LuAlF6 (space group C2221)
functional: DFT-r2SCAN
density: 5.49 g/cm³
cohesive energy: 5.71 eV/atom

MoNbSr₂O₆ (space group P2₁/c, #14)
functional: DFT-r2SCAN
density: 5.89 g/cm³
cohesive energy: 6.19 eV/atom

CsTe₂O₆ (space group R3̄m, #166)
functional: DFT-r2SCAN
density: 5.66 g/cm³
energy above competing phases: -98 meV/atom
cohesive energy: 3.76 eV/atom

InZnGd₂ (space group Fm3̄m, #225)
functional: DFT-PBE
density: 7.96 g/cm³
energy above competing phases: 5 meV/atom
cohesive energy: 3.13 eV/atom
states at Fermi level: 0.62 per eV per atom

Pt₃La₂KAs₃ (space group P6̄m2, #187)
functional: DFT-r2SCAN
density: 8.69 g/cm³

ThFe₄Sm₃O₁₂ (space group P1, #1)
functional: DFT-HSE06
density: 7.68 g/cm³
energy above competing phases: 34 meV/atom

Sn₂ZnNa (space group C222₁, #20)
functional: DFT-r2SCAN
density: 5.18 g/cm³
energy above competing phases: 61 meV/atom
cohesive energy: 2.37 eV/atom
states at Fermi level: 0.36 per eV per atom

Sc5NiSi4 (space group Cmcm)
functional: DFT-r2SCAN
density: 3.65 g/cm³
energy above competing phases: 68 meV/atom
cohesive energy: 5.14 eV/atom
states at Fermi level: 0.71 per eV per atom

W8Os2C7 (space group R-3m)
functional: DFT-r2SCAN
density: 16.92 g/cm³
energy above competing phases: 64 meV/atom
cohesive energy: 7.93 eV/atom
states at Fermi level: 0.26 per eV per atom

CuTlCs₂F₆ (space group Cmmm, #65)
functional: DFT-r2SCAN
density: 5.86 g/cm³
energy above competing phases: -2 meV/atom
cohesive energy: 3.66 eV/atom

Ca₂K₂OTe₂ (space group I4/mmm, #139)
functional: r2SCAN+rVV10
density: 3.58 g/cm³
energy above competing phases: 29 meV/atom
cohesive energy: 3.99 eV/atom

YCaLiF₆ (space group P3, #143)
functional: DFT-r2SCAN
density: 4.05 g/cm³
energy above competing phases: 25 meV/atom
cohesive energy: 5.55 eV/atom

CoI₂ (space group I4̄2d, #122)
functional: r2SCAN+U+rVV10
density: 4.81 g/cm³
energy above competing phases: -201 meV/atom
observed: CoI2 (α, P-3m1): density 5.68 g/cm³

Ta₃C₂P (space group P6₃/mmc, #194)
functional: DFT-r2SCAN
density: 13.18 g/cm³
energy above competing phases: 57 meV/atom
cohesive energy: 7.83 eV/atom
states at Fermi level: 0.35 per eV per atom

chalcostibite-type CuSbSe₂
functional: r2SCAN+rVV10
density: 6.07 g/cm³
energy above competing phases: -9 meV/atom
cohesive energy: 3.33 eV/atom

NiV2Se4 (space group C2/m)
functional: DFT-r2SCAN
density: 6.02 g/cm³
energy above competing phases: 15 meV/atom
states at Fermi level: 0.08 per eV per atom